Computed values

Ca2MnBiO6 (010) surface in No. 12, slab thickness = 5.6 Å / r²SCAN+rVV10 (remark: not the ground state) / surface energy per unit area 0.87 J m-2
Sc2InN, (10-10) film, about 14 Å thick (on the ordered crystal's own axes), with Ga for the outermost In / PBEsol / D(E) averaged from about 0.2 eV below to about 0.2 eV above EF 0.686 states/eV per atom
Y3Ag3Si2Ge (10-10) surface in No. 189, slab thickness = 6.0 Å / MS-PBEl (remark: doubtful: it includes the strain energy of another functional's geometry) / surface energy per unit area 1.48 J m-2
BaTiRhP2 in No. 119, neutral Ti-on-Rh antisite defect (Ti_Rh), 25-site supercell / r2SCAN (remark: doubtful: the average over energy may be far from the value at the Fermi level itself, and can even change the other way) / D(E) averaged from about 0.4 eV below to about 0.4 eV above EF 0.428 states/eV per atom
Fe6CoGe in P4/mmm, neutral Ge-on-Co antisite, 32-atom cell, from the pure elements / PBEsol / E_f -0.67 eV
Mg14GaSn in No. 187, neutral Mg vacancy defect (v_Mg) (next to 1 Ga, 10 Mg and 1 Sn), 32-site supercell / HSE06 / D(E) averaged from about 0.4 eV below to about 0.4 eV above EF 0.370 states/eV per atom
Rh2PtNi in No. 123 / BEEF-vdW / D(E) averaged from about 0.4 eV below to about 0.4 eV above EF 1.425 states/eV per atom / degree of spin polarisation around EF -23.95 % / maximum local spin moment 0.835 Bohr magnetons
CrRh5 in P-62m, (10-10) surface, 4.0 Å film / r2SCAN / surface energy per unit area 2.50 J m-2
Cu6GaO8 in No. 139, substitutional Au on the Cu site (Au_Cu), 1 out of 12 / PBEsol / D(E) averaged from about 0.4 eV below to about 0.4 eV above EF 0.428 states/eV per atom
Sc2InN3 in No. 59 / HSE12 / calculated band gap 2.41 eV
MgZnGeO4 in No. 74 / LDA (remark: doubtful) / mh* (harmonic average over directions) 1.344 m₀
Cs2CdNiF6 in No. 225, neutral Cs vacancy defect (v_Cs), 30-site supercell / r2SCAN (remark: not the ground state) / average outward movement of the atoms coordinating the defect site 0.024 angstrom / largest displacement of a host atom 0.104 angstrom
MgAg2TeSe4 in No. 74, neutral Se-on-Ag antisite defect (Se_Ag) (site 1 of 2), 32-site supercell / LAK (remark: doubtful) / D(E) averaged from about 0.4 eV below to about 0.4 eV above EF 0.195 states/eV per atom
HfTi5Ga6 in No. 71 / SevenNet-0 (machine-learned potential) (remark: without LO-TO splitting) / highest-frequency Γ mode without LO–TO splitting 224 1/cm
gamma′-gallium selenide, nanosheet, 3-layer / r²SCAN+D3(BJ) / mean NN distance 2.441 angstrom / thickness between the outermost atoms 20.76 angstrom / average spacing between adjacent layers 8.013 angstrom
ordered Sr0.25Ca0.75Au in No. 123, neutral H interstitial (H_i), 32-atom simulation cell, with respect to the elemental phases / r2SCAN / E_f -0.14 eV